DFT results

crystal & symmetry & case & functional & remark & result \\
\hline
tetragonal K$_2$MgH$_4$ & I4/mmm & (001) facet, 6.7 Å thick film & HSEsol & - & EA 0.63 eV \\
triclinic ordered NaInAs$_{0.25}$P$_{0.75}$ & P1 & - & PBEsol & - & formation energy from the elements -0.31 eV/atom \\
HT-TiPtGe & - & - & r²SCAN & - & V/N 15.6 Å³/atom \\
Cd2Zn2S3Te & R3m & (11-20) surface, 6.1 Å film & HSE06 & - & calculated electronic band gap 2.69 eV \\
monoclinic InVO$_4$ & C2/m & Ag$_{In}$ defect (site 2 of 2), 1-in-4 replacement & PBEsol & - & total spin moment m$_s$ of the cell 2 Bohr magnetons; largest on-site spin moment 0.720 Bohr magnetons \\
wadsleyite (Mg$_2$SiO$_4$) & - & Cr$_{Si}$ defect, 1-in-4 replacement & r²SCAN & - & ΔE$_{sub}$ 3.44 eV \\
cubic Hf$_2$FeIr & Fm$\bar{3}$m & Zr$_{Hf}$ defect, 1-in-16 replacement & BEEF-vdW & - & density of states within about 0.4 eV of the Fermi energy 0.530 states/eV per atom; spin polarization near E$_F$ 42.94 %; total spin moment m$_s$ of the cell 7.788 Bohr magnetons; largest on-site spin moment 1.394 Bohr magnetons \\
monoclinic Rb$_4$HClBr$_2$ & P2/m & - & HSE06 & - & cell parameter a 8.202 angstrom; cell length b 4.738 angstrom; c lattice constant 8.237 angstrom; density 2.958 g/cm^3; avg. NN distance r$_{NN}$ 3.290 angstrom; average distance from Rb to its 6 nearest neighbors 3.357 angstrom \\
tetragonal MnRhAsO & P4/nmm & neutral V$_{Rh}$ defect, supercell size: 32 atoms & HISS & - & total spin moment m$_s$ of the cell 0.001 Bohr magnetons; largest on-site spin moment 4.245 Bohr magnetons \\
hexagonal ScAuSn & P6$_3$mc & - & r²SCAN & - & cell parameter a 4.544 angstrom; c lattice constant 7.206 angstrom; density 9.297 g/cm^3; avg. NN distance r$_{NN}$ 2.783 angstrom; closest atom–atom distance 2.746 angstrom \\
orthorhombic Ti$_3$MoGa$_2$ & Cmmm & (100) facet, 8.5 Å thick film & r²SCAN & - & electron work function 4.53 eV \\
In7Sn2 & P-31m & Si substituting for Sn, 1 in 6 & r2SCAN+SOC & doubtful: it includes the strain energy of another functional's geometry & ΔE$_{sub}$ 0.93 eV \\